Calculated properties

DFT (r2SCAN) run on Mn₃FeGa₄ (space group P4/mmm), (103) surface finished: specific surface energy = 1.22 J/m^2
DFT (r2SCAN) run on Na₂Ti₆O₁₃ (sodium hexatitanate) (space group C2/m), (100) surface finished: specific surface energy = 0.72 J/m^2
DFT (r2SCAN) run on ScIr₂In (space group P4/mmm), (100) surface finished: specific surface energy = 2.05 J/m^2
DFT (r2SCAN) run on Mg3HfCu8 (space group P3m1), (10-10) surface finished: specific surface energy = 1.52 J/m^2
DFT (r2SCAN) run on CaPd6Bi (space group P4/mmm), (113) surface finished: specific surface energy = 1.18 J/m^2
DFT (r2SCAN) run on Gd₄Si₃S₁₂ (space group P2₁/c), (001) surface finished: specific surface energy = 0.53 J/m^2
r2SCAN+rVV10 run on Nd2MgSe4 (space group Fd-3m), (100) surface (remark: may be polar) finished: specific surface energy = 0.76 J/m^2
r2SCAN+rVV10 run on Ca₂NCl (calcium nitride chloride) (space group R3̄m), (101̄4) surface finished: specific surface energy = 0.71 J/m^2
DFT (r2SCAN) run on Ba₈Rh₇SbF₄₀ (space group P1̄), (1̄21) surface finished: specific surface energy = 0.48 J/m^2
DFT (r2SCAN) run on RbPd4S2 (space group P42/mnm), (100) surface finished: specific surface energy = 0.53 J/m^2
DFT (r2SCAN) run on YAgSb2 (space group P4/nmm), (113) surface finished: specific surface energy = 0.81 J/m^2
DFT (r2SCAN) run on Mg16Sn7Ge8SiP32 (space group I-4), (211) surface (remark: may be polar) finished: specific surface energy = 0.90 J/m^2
DFT (r2SCAN) run on Cu₂InAlTe₄ (space group I4̄), (101) surface finished: specific surface energy = 0.39 J/m^2
DFT (r2SCAN) run on Ti5Hg3 (space group P4/mmm), (001) surface finished: specific surface energy = 1.46 J/m^2
r2SCAN+rVV10 run on Sn4GeTe4Se (space group R3m), (10-17) surface finished: specific surface energy = 0.37 J/m^2
DFT (r2SCAN) run on Hf8C3N2 (space group C2/m), (111) surface finished: specific surface energy = 2.32 J/m^2
DFT (r2SCAN) run on HfNb₂Mo (space group Immm), (101) surface finished: specific surface energy = 2.43 J/m^2
DFT (r2SCAN) run on Bi₃CuNb₁₂O₃₆ (space group P1), (001) surface (remark: may be polar) finished: specific surface energy = 0.82 J/m^2
DFT (PBEsol) run on BaNb₇O₉ (space group P4/mmm), (001) surface finished: specific surface energy = 1.05 J/m^2
DFT (r2SCAN) run on CaGa₂O₄ (calcium gallate) (space group P2₁/c), (110) surface finished: specific surface energy = 1.18 J/m^2
DFT (r2SCAN) run on Mg₄TeSe₂S (space group Pmn2₁), (230) surface finished: specific surface energy = 0.47 J/m^2
r2SCAN+rVV10 run on Li₂BaAs (space group P4/nmm), (100) surface finished: specific surface energy = 0.60 J/m^2
r2SCAN+rVV10 run on Mg2ZnO3 (space group Immm), (001) surface finished: specific surface energy = 1.20 J/m^2
r2SCAN+rVV10 run on K2MgSnTe4 (space group I-42m), (110) surface finished: specific surface energy = 0.31 J/m^2